Pd2Te3 in R-3, (11-20) surface, 10.6 Å film by LDA (remark: doubtful: it includes the strain energy of another functional's geometry) → surface energy σ 0.7 J/m²